{"compound": "La3CuSnSe7", "space_group": "P63", "method": "r²SCAN+rVV10 and r²SCAN", "remark": "signs depend on the cell's orientation", "piezoelectric modulus d14 [pC/N]": -0.6, "piezoelectric modulus d15 [pC/N]": -5.6, "piezoelectric modulus d31 [pC/N]": -13.8, "piezoelectric modulus d33 [pC/N]": 31.4}
{"compound": "NiAlS2", "space_group": "I212121, no. 24", "method": "r²SCAN+U and HSE06", "remark": "signs depend on the cell's orientation", "piezoelectric modulus d34 [pC/N]": 0.6, "piezoelectric modulus d36 [pC/N]": 0.2}
{"compound": "K2SrCdSb2", "space_group": "Pmc21, no. 26", "method": "r²SCAN+rVV10 and r²SCAN", "remark": "signs depend on the cell's orientation", "piezoelectric modulus d15 [pC/N]": 10.1, "piezoelectric modulus d24 [pC/N]": 22.0, "piezoelectric modulus d31 [pC/N]": 8.1, "piezoelectric modulus d32 [pC/N]": 7.3, "piezoelectric modulus d33 [pC/N]": -17.1}
{"compound": "SrCa3Cu2O6", "space_group": "Cm, no. 8", "method": "r²SCAN and HSE06", "remark": "signs depend on the cell's orientation", "piezoelectric modulus d31 [pC/N]": 0.4, "piezoelectric modulus d32 [pC/N]": -0.1, "piezoelectric modulus d33 [pC/N]": -0.3, "piezoelectric modulus d35 [pC/N]": -1.7}